Relaxed structures from a DFT study of the aqueous equilibrium [Co(C5H7O2)(H2O)4]²⁺ ⇌ [Co(C5H7O2)(OH)(H2O)3]⁺ + H⁺; ligand, in any protonation state: acetylacetonate

They can include metastable forms and fragments. Learned potentials proposed many of the starting structures.

A dissolved species with 12 outer waters (5 C, 1 Co, 39 H and 18 O atoms, charge +2, singlet), relaxed in B3LYP-D4 in a continuum of water:
63
pbc="F F F"
Co -0.226 0.391 -0.11
C -4.281 0.8 0.748
C -2.913 1.159 0.249
O -1.994 0.296 0.521
C -2.695 2.361 -0.43
C -1.43 2.819 -0.832
C -1.269 4.179 -1.446
O -0.341 2.159 -0.706
H -4.539 -0.216 0.41
H -4.271 0.786 1.85
H -5.038 1.515 0.403
H -3.551 3.009 -0.603
H -0.8 4.075 -2.437
H -2.228 4.701 -1.541
H -0.584 4.775 -0.821
O 0.317 1.039 1.619
O -0.824 -0.192 -1.837
O 0.006 -1.437 0.503
O 1.592 0.399 -0.78
H 0.893 0.399 2.122
H -0.142 -0.769 -2.28
H 1.945 1.323 -0.913
H -0.818 -1.992 0.49
H -1.648 -0.775 -1.779
H 0.696 -1.969 0.026
H 0.836 1.897 1.557
H 2.25 -0.06 -0.189
O 1.996 -2.821 -0.685
H 2.106 -3.753 -0.443
H 2.681 -2.314 -0.188
O 1.656 3.311 1.429
H 2.099 3.229 0.55
H 2.375 3.397 2.073
O 2.685 2.827 -1.063
H 3.67 2.797 -1.174
H 2.348 3.385 -1.781
O 0.825 -1.969 -2.995
H 1.451 -1.695 -3.682
H 1.368 -2.315 -2.246
O 1.845 -0.654 3.033
H 1.198 -1.339 3.36
H 2.241 -0.258 3.824
O 3.304 -0.962 0.775
H 4.225 -0.676 0.872
H 2.888 -0.905 1.672
O -2.865 -1.843 -1.807
H -2.475 -2.478 -2.455
H -2.767 -2.285 -0.936
O -0.036 -2.378 3.866
H -0.874 -1.998 3.509
H 0.033 -3.258 3.465
O -1.476 -3.394 -3.623
H -0.599 -2.982 -3.442
H -1.367 -4.331 -3.399
O 5.391 2.715 -1.328
H 5.852 2.769 -0.475
H 5.692 1.877 -1.714
O -2.337 -1.298 2.801
H -3.07 -0.968 3.341
H -2.197 -0.63 2.095
O -2.228 -2.969 0.656
H -2.485 -2.588 1.526
H -2.099 -3.919 0.797

A dissolved species (5 C, 1 Co, 14 H and 6 O atoms, charge +1, singlet), relaxed in B3LYP-D4 in a continuum of water:
26
pbc="F F F"
Co -1.057 0.334 -0.725
C 0.211 -1.735 2.638
C 0.303 -0.936 1.371
O -0.831 -0.645 0.839
C 1.546 -0.562 0.848
C 1.712 0.193 -0.322
C 3.085 0.55 -0.813
O 0.751 0.634 -1.049
H -0.384 -1.174 3.377
H 1.202 -1.954 3.054
H -0.323 -2.677 2.435
H 2.44 -0.875 1.384
H 3.868 0.168 -0.147
H 3.169 1.645 -0.894
H 3.225 0.135 -1.824
O -1.082 -1.177 -1.782
O -3.011 0.136 -0.505
O -1.167 2.026 0.339
O -1.404 1.416 -2.342
H -2.34 1.674 -2.412
H -0.424 2.625 0.15
H -3.282 0.076 0.428
H -0.617 -1.885 -1.31
H -3.236 -0.726 -0.9
H -1.123 1.858 1.296
H -1.227 0.875 -3.132

A dissolved species (5 C, 1 Co, 14 H and 6 O atoms, charge +1, singlet), relaxed in B3LYP-D4 in a continuum of water:
26
pbc="F F F"
Co -1.073 0.329 -0.725
C 0.212 -1.751 2.622
C 0.296 -0.943 1.361
O -0.841 -0.644 0.841
C 1.536 -0.567 0.832
C 1.698 0.202 -0.33
C 3.068 0.571 -0.817
O 0.734 0.647 -1.051
H 1.205 -1.969 3.033
H -0.317 -2.695 2.414
H -0.385 -1.2 3.367
H 2.433 -0.884 1.361
H 3.854 0.187 -0.155
H 3.146 1.667 -0.889
H 3.211 0.166 -1.833
O -1.069 -1.187 -1.775
O -3.019 0.151 -0.43
O -1.12 2.056 0.292
O -1.508 1.35 -2.357
H -1.368 0.789 -3.14
H -0.358 2.154 0.889
H -3.188 -0.305 0.414
H -0.937 -1.948 -1.189
H -3.383 -0.44 -1.114
H -1.905 2.145 0.859
H -0.923 2.118 -2.479

A dissolved species (5 C, 1 Co, 14 H and 6 O atoms, charge +1, singlet), relaxed in B3LYP-D4 in a continuum of water:
26
pbc="F F F"
Co -1.069 -0.457 0.573
C 3.06 -0.646 0.932
C 1.718 -0.229 0.405
O 0.718 -0.802 0.967
C 1.617 0.716 -0.628
C 0.407 1.146 -1.185
C 0.39 2.137 -2.312
O -0.757 0.749 -0.806
H 3.112 -0.412 2.007
H 3.879 -0.141 0.406
H 3.168 -1.737 0.829
H 2.539 1.131 -1.029
H -0.111 1.684 -3.183
H 1.402 2.452 -2.593
H -0.204 3.016 -2.014
O -1.026 -1.957 -0.761
O -1.157 0.88 1.841
O -3.006 -0.244 0.268
O -1.526 -1.791 1.954
H -1.742 -2.602 -0.629
H -1.133 -1.633 -1.672
H -0.926 1.713 1.403
H -3.287 0.517 0.81
H -3.215 -0.001 -0.651
H -0.726 -2.06 2.44
H -2.126 -1.427 2.628

A dissolved species (5 C, 1 Co, 14 H and 6 O atoms, charge +1, singlet), relaxed in B3LYP-D4 in a continuum of water:
26
pbc="F F F"
Co -0.301 0.926 0.917
C 1.431 0.327 -2.849
C 0.764 0.011 -1.541
O 0.509 1.022 -0.799
C 0.458 -1.319 -1.202
C -0.185 -1.712 -0.024
C -0.482 -3.16 0.237
O -0.573 -0.917 0.912
H 2.372 0.867 -2.655
H 0.782 1.002 -3.43
H 1.638 -0.577 -3.434
H 0.729 -2.098 -1.913
H 0.028 -3.472 1.163
H -1.564 -3.287 0.401
H -0.157 -3.799 -0.593
O -2.037 1.22 0.109
O -1.073 1.035 2.611
O -0.025 2.871 1.042
O 1.44 0.632 1.717
H -2.272 0.529 -0.537
H -2.701 1.157 0.821
H -1.317 0.137 2.878
H -0.311 3.343 0.239
H -0.561 3.235 1.769
H 1.331 0.697 2.684
H 2.075 1.33 1.474

A dissolved species (5 C, 1 Co, 14 H and 6 O atoms, charge +1, singlet), relaxed in B3LYP-D4 in a continuum of water:
26
pbc="F F F"
Co -0.867 0.522 -0.77
C -0.38 -1.573 2.776
C -0.011 -0.913 1.48
O -0.993 -0.365 0.859
C 1.314 -0.92 1.025
C 1.739 -0.312 -0.165
C 3.183 -0.356 -0.571
O 0.972 0.317 -0.979
H 0.492 -2.02 3.269
H -0.84 -0.827 3.444
H -1.137 -2.35 2.585
H 2.061 -1.423 1.636
H 3.559 0.674 -0.685
H 3.797 -0.894 0.161
H 3.267 -0.845 -1.555
O -2.803 0.885 -0.661
O -0.835 1.509 -2.484
O -1.237 -1.012 -1.724
O -0.527 2.238 0.212
H -3.124 0.879 0.258
H -3.246 0.135 -1.097
H -1.66 1.998 -2.646
H -0.768 0.871 -3.217
H -1.098 -1.772 -1.139
H -1.188 2.928 0.028
H 0.328 2.627 -0.04

A dissolved species (5 C, 1 Co, 14 H and 6 O atoms, charge +1, singlet), relaxed in B3LYP-D4 in a continuum of water:
26
pbc="F F F"
Co -0.9 0.763 -0.567
C 0.061 -1.611 2.745
C 0.215 -0.899 1.432
O -0.806 -0.227 1.052
C 1.416 -0.995 0.709
C 1.661 -0.368 -0.519
C 2.987 -0.533 -1.206
O 0.826 0.374 -1.155
H -0.799 -2.297 2.685
H 0.963 -2.174 3.016
H -0.164 -0.873 3.531
H 2.216 -1.598 1.135
H 3.67 -1.168 -0.628
H 2.826 -0.975 -2.203
H 3.442 0.459 -1.358
O -1.529 -0.822 -1.486
O -0.19 2.318 0.351
O -1.187 1.784 -2.099
O -2.719 1.27 -0.019
H -3.286 1.447 -0.79
H -1.861 -0.549 -2.361
H -0.384 1.729 -2.639
H -0.305 3.082 -0.244
H -0.699 2.527 1.154
H -2.282 -1.243 -1.033
H -3.17 0.579 0.497

A dissolved species (5 C, 1 Co, 14 H and 6 O atoms, charge +1, quintet), relaxed in B3LYP-D4 in a continuum of water:
26
pbc="F F F"
Co -1.334 0.547 -0.193
C 0.732 -1.555 2.915
C 0.543 -0.858 1.599
O -0.584 -0.274 1.433
C 1.574 -0.85 0.64
C 1.503 -0.172 -0.587
C 2.678 -0.162 -1.521
O 0.468 0.476 -0.983
H 0.59 -0.831 3.732
H -0.045 -2.329 3.027
H 1.724 -2.016 2.998
H 2.5 -1.367 0.886
H 2.376 -0.607 -2.484
H 2.971 0.881 -1.724
H 3.535 -0.713 -1.116
O -3.105 0.62 0.221
O -1.73 1.508 -2.09
O -1.571 -1.395 -1.099
O -0.95 2.452 0.673
H -3.75 0.246 -0.401
H -2.315 2.28 -2.028
H -0.912 1.83 -2.506
H -2.378 -1.852 -0.811
H -1.636 -1.346 -2.067
H -0.548 3.089 0.059
H -0.339 2.4 1.427

A dissolved species (5 C, 1 Co, 12 H and 5 O atoms, charge +1, quintet), relaxed in B3LYP-D4 in a continuum of water:
23
pbc="F F F"
Co -0.951 1.219 -0.178
C 2.693 -0.022 1.624
C 1.421 -0.151 0.841
O 0.858 0.953 0.502
C 0.917 -1.416 0.495
C -0.237 -1.611 -0.279
C -0.663 -2.99 -0.685
O -0.986 -0.653 -0.702
H 3.415 0.575 1.044
H 3.129 -0.999 1.866
H 2.487 0.533 2.554
H 1.481 -2.294 0.803
H -1.687 -3.175 -0.319
H 0.014 -3.761 -0.298
H -0.697 -3.045 -1.786
O -0.144 2.883 -1.061
O -1.899 1.609 1.294
O -2.452 1.404 -1.602
H 0.597 3.299 -0.589
H -0.74 3.6 -1.338
H -1.48 1.432 2.154
H -2.346 2.043 -2.328
H -2.729 0.568 -2.014

A dissolved species (5 C, 1 Co, 14 H and 6 O atoms, charge +1, quintet), relaxed in B3LYP-D4 in a continuum of water:
26
pbc="F F F"
Co 0.914 0.758 -0.897
C -1.254 1.674 2.677
C -0.788 0.856 1.508
O -0.109 1.481 0.621
C -1.119 -0.509 1.412
C -0.802 -1.318 0.309
C -1.28 -2.74 0.244
O -0.116 -0.911 -0.697
H -1.869 2.511 2.31
H -0.378 2.111 3.184
H -1.835 1.077 3.392
H -1.713 -0.946 2.213
H -1.878 -2.879 -0.672
H -0.407 -3.409 0.166
H -1.878 -3.016 1.12
O 2.024 2.138 -1.304
O 2.356 -0.101 0.454
O -0.604 1.54 -2.195
O 1.796 -0.402 -2.496
H 2.955 1.95 -1.509
H 1.963 -0.351 1.307
H 2.732 -0.925 0.1
H -0.385 1.442 -3.137
H -1.453 1.081 -2.082
H 1.255 -1.186 -2.688
H 1.874 0.075 -3.339

A dissolved species (5 C, 1 Co, 14 H and 6 O atoms, charge +1, quintet), relaxed in B3LYP-D4 in a continuum of water:
26
pbc="F F F"
Co 0.115 1.197 -0.563
C -2.761 -1.583 0.918
C -1.429 -1.068 0.454
O -1.344 0.204 0.311
C -0.367 -1.96 0.22
C 0.933 -1.579 -0.155
C 2.007 -2.615 -0.32
O 1.296 -0.366 -0.362
H -3.024 -1.096 1.871
H -3.532 -1.298 0.184
H -2.762 -2.672 1.047
H -0.553 -3.02 0.388
H 2.396 -2.569 -1.351
H 1.642 -3.628 -0.111
H 2.846 -2.377 0.354
O -0.331 1.005 -2.316
O 1.768 2.465 -1.08
O -1.031 2.968 -0.3
O 0.851 1.753 1.429
H -0.371 1.82 -2.845
H 2.314 2.662 -0.3
H 2.374 2.066 -1.727
H -0.559 3.723 0.09
H -1.825 2.845 0.247
H 0.169 2.144 2
H 1.178 0.978 1.917

A dissolved species with 12 outer waters (5 C, 1 Co, 38 H and 18 O atoms, charge +1, singlet), relaxed in B3LYP-D4 in a continuum of water:
62
pbc="F F F"
Co -0.01 -0.192 0.357
C 2.113 -2.121 3.369
C 1.865 -1.4 2.076
O 0.647 -1.055 1.879
C 2.921 -1.125 1.196
C 2.772 -0.396 0.005
C 3.962 -0.097 -0.86
O 1.666 0.073 -0.431
H 3.166 -2.406 3.483
H 1.478 -3.019 3.413
H 1.817 -1.469 4.206
H 3.916 -1.474 1.464
H 4.891 -0.495 -0.433
H 4.05 0.993 -0.991
H 3.798 -0.532 -1.859
O -0.203 -1.796 -0.596
O -1.806 -0.398 1.146
O 0.232 1.584 1.197
O -0.875 0.682 -1.153
H -0.218 0.967 -1.847
H 0.938 1.611 1.9
H -1.806 -1.163 1.79
H 0.006 -2.559 -0.019
H -2.399 -0.718 0.423
H -0.614 1.938 1.59
H -1.438 1.473 -0.945
O -0.726 4.409 -2.136
H 0.082 4.052 -1.675
H -0.676 5.374 -2.071
O 0.951 -1.502 -3.019
H 0.398 -2 -3.639
H 0.539 -1.651 -2.122
O 2.232 1.707 2.977
H 2.924 1.122 2.626
H 2.634 2.59 2.983
O -2.452 2.85 -0.758
H -3.304 2.783 -1.214
H -1.929 3.533 -1.251
O -2.229 2.319 1.941
H -2.418 2.638 1.028
H -2.428 1.365 1.887
O 1.351 3.133 -0.97
H 0.971 2.658 -0.201
H 1.394 2.447 -1.667
O -2.801 -1.897 -0.908
H -1.792 -1.937 -0.922
H -3.084 -1.603 -1.786
O -4.006 -3.483 0.949
H -3.963 -4.419 0.7
H -3.632 -2.99 0.178
O -0.685 2.995 -4.541
H -1.588 2.694 -4.725
H -0.765 3.567 -3.742
O -1.987 -2.67 2.557
H -2.166 -2.717 3.508
H -2.789 -3.038 2.099
O 0.898 1.266 -3.074
H 0.349 1.707 -3.761
H 0.949 0.301 -3.27
O 0.003 -4.057 1.162
H -0.674 -3.64 1.74
H -0.449 -4.811 0.756
